Calculated properties

With DFT (r2SCAN), we obtain for MgSc2SiSe6 (space group R-3) a ΔEf of -1.26 eV atom⁻¹.

With r2SCAN+D3(BJ), we obtain for MgAg2HfSe4 (space group I-4) a ΔEf of -0.87 eV atom⁻¹.

With DFT (r2SCAN), we obtain for Zn3Hg3Se5Te (space group C2/m) a ΔEf of -0.24 eV atom⁻¹.

Calculations on ScNiO3 (space group Pnma) (spins ferromagnetic) with DFT (r2SCAN) yield a ΔEf of -2.47 eV atom⁻¹.

Calculations on RuMoN2 (space group R-3m) with MACE-MPA-0 (machine-learned potential) yield a ΔEf of 0.27 eV atom⁻¹.

Calculations on zinc sulfide (space group P63/mmc) with DFT (PBEsol) yield a ΔEf of -0.56 eV atom⁻¹. In experiments on ZnS (sphalerite, F-43m), the formation enthalpy is -205.98 kJ/mol, or -1.0674 eV/atom (298.15 K).

With vdW-DF3-opt1, we obtain for Al5N2P2Sb (space group I-4m2) (remark: doubtful: it includes the strain energy of another functional's geometry) a ΔEf of -0.60 eV atom⁻¹.

Calculations on MgAg2SnS4 (space group I222) with AM05 yield a ΔEf of -0.45 eV atom⁻¹.

Calculations on ScHOSe (space group P21/m) with DFT (r2SCAN) yield a ΔEf of -2.01 eV atom⁻¹.

With MACE-MPA-0 (machine-learned potential), we obtain for Mn2GaS4 (space group Fd-3m) (remark: not the ground state) a ΔEf of -0.62 eV atom⁻¹.

Calculations on Ti3TaNb2GeSi2 (space group Ima2) with hybrid DFT (HSE06) (remark: doubtful: it includes the strain energy of another functional's geometry) yield a ΔEf of -0.71 eV atom⁻¹.

Calculations on uranium diantimonide (space group Pnma) with DFT (PBEsol) yield a ΔEf of -0.16 eV atom⁻¹. Experimentally, USb2 (P4/nmm) has a formation enthalpy of -176 kJ/mol (298 K).

With SevenNet-l3i5 (machine-learned potential), we obtain for AuInSn4 (space group I-4m2) a ΔEf of 0.01 eV atom⁻¹.

Calculations on LaNi4Co (space group Cmmm) with DFT (r2SCAN) (remark: doubtful: it includes the strain energy of another functional's geometry) yield a ΔEf of -0.18 eV atom⁻¹. When LaNi4Co (CaCu5 type, P6/mmm) is measured, the formation enthalpy is -147.3 kJ/mol (298 K).

Calculations on MoSn2S2Se4 (space group P3m1) with DFT (r2SCAN) (remark: doubtful: it includes the strain energy of another functional's geometry) yield a ΔEf of -0.41 eV atom⁻¹.

Calculations on Mg2FeTaN4 (space group P2/m) with DFT (PBEsol) (remark: not the ground state) yield a ΔEf of -0.88 eV atom⁻¹.